Calculated properties

formula & case & theory & result \\
\hline
(001) scheelite-type lead molybdenum oxide surface & 12.0 Å film & r2SCAN & E$_{vac}$ − E$_{VBM}$ 7.30 eV \\
ScAg2 & (001) film, about 14 Å thick, with Zn for the outermost Ag & PBE & WF 4.46 eV \\